Calculated properties

## LaTcO5 (I41/amd)
r2SCAN results
theoretical density: 4.19 g/cc
formation energy with respect to competing phases: 18 meV/atom
atomisation energy per atom: 5.79 eV atom⁻¹

## MoBO4 (I41/amd), temperature: 300
r²SCAN+U results
four-phonon scattering fraction for heat-carrying modes at 300 K from the Boltzmann transport equation with r2SCAN+U: 3.3 %
phonon mean free path at 50% cumulative lattice thermal conductivity at 300 K (BTE, r2SCAN+U): 115.6 nm